Computed values

[PET-OMat-S (machine-learned potential)] TiSiN2O (No. 4), (001)-plane biaxial strain: +4.5%, cell clamped out of plane: energy relative to the unstrained cell = 44.97 meV/atom, mean in-plane stress, positive in tension = 11.15 GPa